Calculated properties

Task: estimate the PBEsol ΔSCF on r2SCAN geometries result for Ga on Si's site next to N on C's site in 4H-SiC (P63mc) (4H polytype, charge 0, on the Si site with 4 C at 1.89 to 1.90 Å and the C site with 4 Si at 1.88 to 1.90 Å, atom: Ga with 3 C at 1.97 Å and 1 N at 2.09 Å, part of the defect) (remark: such values missed their lab check, which had only other elements).
Answer: Ga 2p binding energy minus that of gallium substituting for silicon in charge state -1 0.90 eV

Q: What does DFT-r2SCAN give for an O atom (bonded to 4 Zn; 3.39 Å from the defect) at an O vacancy (charge +2; the missing O was bonded to 1 Ga and 3 Zn; nearest metals Zn at 1.8 Å, Zn at 2.1 Å, Zn at 2.3 Å, Ga at 2.5 Å and Zn at 3.2 Å) in a-GaZnO (Ga:Zn = 1:5) (remark: not checked against measurements; a learned potential made the glass; without the cell's charged background, about 0.2 eV higher per unit of positive charge; with the core hole its sign may differ)?
A: The initial-state ΔBE(O 1s) vs. the O mean in the defect-free film is 0.14 eV and the initial-state contribution to the O 1s binding energy shift, referenced to the same atom with no defect present is -0.05 eV.

Task: estimate the DFT-PBEsol result for the band of the wag of NH2 bonded to Si (one mode per cell) at the reacting site before the step N-H* + N-Hf(NH2)3* → (N)2Hf(NH2)2* + NH3 (earlier: HfCl4 binds at N-H and loses Cl as HCl, then NH3 replaces the grafted group's Cl with NH2, releasing HCl (three times)) on (0001) surface of β-Si<sub>3</sub>N<sub>4</sub> bearing 6.0 NH<sub>2</sub> and 6.0 NH per square nanometer (A<sub>cell</sub> = 1.5 nm²) (remark: not checked against measurements; less sure, as it couples to atoms that were held; rough, from few k-points).
Answer: per-cell infrared absorption intensity summed over x and y in the surface plane 310 km/mol

Q: What does DFT-PBEsol give for polar orthorhombic ZrO<sub>2</sub> (S.G. 29, Pca21), 3.12% O site vacancies, uncompensated ((111)-oriented film under -2% in-plane biaxial strain, Zr<sub>32</sub>O<sub>62</sub> cell, homogeneous polarization reversal in which the polar layers become spacers and the spacers become polar) (remark: the same calculation in r2SCAN+rVV10 missed its lab check; real films switch at far lower fields)?
A: The E<sub>c</sub>,int from the path's maximum slope, forward direction is 9.6 MV/cm and the intrinsic coercive field from max. dE/dP along the path, backward switching is 6.6 MV/cm.

Q: What does LAK on r2SCAN geometries give for an O atom (bonded to 2 In and 1 Ga at 1.90 to 2.11 Å) in a-In–Ga–Zn–O with cation ratio In:Ga:Zn = 2:1:2 (defect-free, melt-quenched sample 7) (remark: such values missed their lab check; a learned potential made the glass)?
A: The ¹⁷O NMR quadrupolar coupling parameter C_Q is 3.82 MHz.

Task: estimate the r2SCAN with HSE06 band edges result for Ba on Nb's site in ferroelectric LiNbO3 (R3c).
Answer: highest stable charge state 3 e and lowest stable net charge -3 e

Q: What does rev-vdW-DF2 give for Al(C2H5)F adsorbed on Al-terminated NiAl(100) (remark: this method missed its lab check)?
A: The formation energy taking Al(s), CH<sub>4</sub>(g), HF(g) and H<sub>2</sub>(g) as the reference states is -1.58 eV.

Task: estimate the DD-r2SCAN result for the Mn<sub>Zr</sub> defect in monoclinic zirconium oxide (total magnetic moment 4 μB for q = -1 and 5 μB for q = -2) (remark: the host also self-traps holes; such barriers missed their lab check, and real ones can be far lower).
Answer: hole capture barrier from Marcus theory (initial charge state -2) 0.36 eV

Task: estimate the B3LYP-D4/C-PCM result for the first transition state in the aqueous cleavage of the Si-H bond of SiH2(OH)-H by water (3 further explicit waters, in pure water, associative path; at this point: Si-O forms and 2 H transfers).
Answer: Si(central)–H(leaving) bond length 1.491 Å, imaginary-mode frequency ν<sub>i</sub> (magnitude) 327 cm^-1, length of the forming Si–O bond 1.866 Å and entering group–reaction centre–leaving group angle 93 degrees

Q: What does DFT-r2SCAN give for the Cd<sub>Ga</sub> defect in β-gallia (charge state -1, on the octahedral gallium site)?
A: The Cd–O distance (5th to 6th nearest O atoms) is 2.33 Å and the k<sub>stretch</sub>(Cd–O) for the 5th–6th nearest O is 3.0 eV/Å².

Q: What does G0W0@ωB97X-D3(BJ)//ωB97X-D3(BJ) give for gaseous MoCl4(PMe3) (name: tetrachloro(trimethylphosphine)molybdenum) (remark: not checked against measurements)?
A: The binding energy of the occupied level numbered 1 from the HOMO, degenerate sets counted once is 8.5 eV, the binding energy of the occupied level numbered 2 from the HOMO, degenerate sets counted once is 9.7 eV, the binding energy of the occupied level numbered 3 from the HOMO, degenerate sets counted once is 10.3 eV, the binding energy of the occupied level numbered 4 from the HOMO, degenerate sets counted once is 10.7 eV, the binding energy of the occupied level numbered 5 from the HOMO, degenerate sets counted once is 11.5 eV and the binding energy of the occupied level numbered 6 from the HOMO, degenerate sets counted once is 12.1 eV.

Q: What does r2SCAN+rVV10 give for the antipolar Pbca phase of HfO<sub>2</sub> with Y substituted on 12.5% of the cation sites and 3.12% of the O sites vacant for charge compensation (epitaxially strained to the (111) plane of the polar phase at 0% biaxial strain, in its own lowest-energy orientation, single Hf<sub>28</sub>Y<sub>4</sub>O<sub>62</sub> SQS)?
A: The average Bader charge per Y atom is 2.25 e, the average Bader charge per Hf atom is 2.72 e and the average Bader charge per O atom is -1.37 e.

Task: estimate the harmonic transition-state theory on rev-vdW-DF2 result for the hfac (hexafluoroacetylacetonate) H-loss step Rh(hfac)(CO)<sub>2</sub>* → Rh(CF<sub>3</sub>C(O)CC(CF<sub>3</sub>)O)(CO)<sub>2</sub>* + H* on Rh(111) precovered with 15.9 Zn per nm² (1.57 nm² cell, hfac: hexafluoroacetylacetonate) (remark: this method missed its lab check on clean surfaces' barriers; the barrier may be too high, as the path starts above the reactants' lowest state; may be too fast, as any rise to the separated fragments isn't counted).
Answer: log10 of the forward rate constant in s⁻¹ at 200 °C -11.4, log10 of the forward rate constant in s⁻¹ at 300 °C -6.9, log10 of the forward rate constant in s⁻¹ at 400 °C -3.7 and log10 γ at 300 °C, γ = reaction probability per gas-surface collision -17.3

Q: What does DFT-HSE06 give for a C vacancy near the interface of SiO2 on the polar faces of 4H-SiC (model 3) (6.4 Å into the 4H-SiC from interface 1, the Si face, (0001), of 4H-SiC against SiO2, at a site bonded to 4 Si) (remark: one site in one model)?
A: The total spin magnetization in charge state -2 is 0.00 μB and the minimum silicon–silicon separation across the vacancy in the -2 charge state is 2.45 Å.

Q: What does ωB97X-D3(BJ) give for gaseous SbH2(OSiMe3)⁻ (doublet, anion of: dihydrido(trimethylsiloxo)antimony)?
A: The E<sub>ZPE</sub> is 3.431 eV.

Task: estimate the DFT-r2SCAN result for a Ga atom (neighbours O at 1.84, 1.84 and 1.86 Å; H at 1.61 Å; nearest metal Zn at 2.85 Å; 1.52 Å from the defect) at an O vacancy holding one H (charge +1; as H on metal; the missing O was bonded to 2 Ga and 1 Zn; nearest metals Ga at 1.5 Å, Ga at 2.1 Å, Zn at 2.3 Å, Ga at 3.3 Å and Ga at 3.4 Å) in a-GaZnO (Ga:Zn = 1:1) (remark: such values missed their lab check; a learned potential made the glass).
Answer: nuclear quadrupole coupling constant C_Q of ⁷¹Ga -11.7 MHz and asymmetry parameter of the nuclear quadrupole interaction 0.61

Q: What does r2SCAN on r2SCAN+rVV10 geometries give for a Si atom (bonded to 2 H and 2 Cl, and to O of the surface) of intact adsorbed SiH2Cl2 on hydroxylated MgO(111), with 13.1 bridging OH per nm² (coverage 1.09 per nm²) (remark: at best metastable, as a reacted form is lower; a bond of the surface opens)?
A: The ground-state Bader charge of Si is 2.79 e, the Bader atomic charge q(Si) in the core-hole final state, hole charge counted is 2.17 e and the gain in QTAIM electron population of the adsorbate due to the core hole (exaggerates the charge transfer) is 0.26.

Task: estimate the PW6B95-D3(BJ)//ωB97X-D3(BJ) result for the gas-phase silylation Rh(EtCp)(cod) + SiH4 → Rh(SiH3)(cod) + EtCpH (EtCpH: 1-ethylcyclopentadiene, cod: 1,5-cyclooctadiene) (remark: not checked against measurements; part of the path wasn't followed, so the barrier may be higher; a lower saddle may exist).
Answer: enthalpy of the singlet transition state for step 2 of 2 relative to the separated reactants at 298 K 134.6 kJ mol⁻¹

Q: What does PBEsol ΔSCF on HSE06 geometries give for a Si atom (bonded to 4 O at 1.60 to 1.64 Å; 5.9 Å into the amorphous SiO2 from the interface) in a stack of a-SiO<sub>2</sub>/r-SnO<sub>2</sub>(101) (remark: atoms' shifts narrowly missed their lab check; one small model of the interface; the frozen core made Si's shifts 12% too large in test molecules)?
A: The core-level shift (CLS) of Si 2p from its mean binding energy at interior sites of the amorphous SiO<sub>2</sub> is 0.02 eV, the Si 2p binding energy shift without final-state screening, measured from the average line inside the amorphous SiO<sub>2</sub> is 0.02 eV and the final-state (relaxation) component of the Si 2p chemical shift referenced to the mean peak position inside the amorphous SiO<sub>2</sub> is 0.00 eV.

Q: What does DFT-r2SCAN give for hexagonal tungsten monocarbide (P-6m2, #187) (WC structure, (0001) biaxial tension, equal in-plane strains, zero out-of-plane normal stress)?
A: The energy relative to the unstrained crystal at 12% in-plane biaxial strain is 638.3 meV per atom and the energy relative to the unstrained crystal at 14% in-plane biaxial strain is 827.0 meV per atom.

Task: estimate the r2SCAN+rVV10 result for the band of the Si-O stretch of O bonded to Hf and Si (mixed with the Hf-O stretch of O bonded to Hf and Si; one mode per cell) at the reacting site before the step Hf-O-H* + SiH(NMe2)3 → Hf-O-SiH(NMe2)2* + HNMe2 (earlier: HfCl4 binds at O-H and loses Cl as HCl, then H2O replaces the grafted group's Cl with OH, releasing HCl (three times)) on α-cristobalite SiO2(101) with 4.9 single silanols per nm² (1.6 nm² cell).
Answer: average length of the bonds undergoing the stretching vibration 1.608 Å, Cartesian interatomic force constant along the bond 26.6 eV/Å² and band composition (share of the assigned motion) 50 %

Task: estimate the CCSD(T)//ωB97X-D3(BJ) result for the gas-phase proton-transfer reaction BBr<sub>2</sub>I + HI → BBrI<sub>2</sub> + HBr.
Answer: Δ<sub>r</sub>H(298 K) 11.9 kJ mol⁻¹

Task: estimate the HSE06+D3(BJ) result for S on O's site near the interface of amorphous HfO2 on monolayer MoS2 (6.0 Å into the amorphous HfO2 from interface 1, at a site bonded to 3 Hf) (remark: one site in one model; this method missed its lab check; includes rebonding).
Answer: 1D configuration coordinate offset ΔQ, charge states +2/0 19.3 amu^½ Å

Q: What does r2SCAN+rVV10//rev-vdW-DF2 give for CHCCHCC adsorbed on Al/Ru-terminated RuAl(110) (remark: the same calculation in rev-vdW-DF2 missed its lab check; the slab's lower magnetic state isn't used)?
A: The formation energy relative to CH<sub>4</sub>(g) and H<sub>2</sub>(g) is 6.29 eV.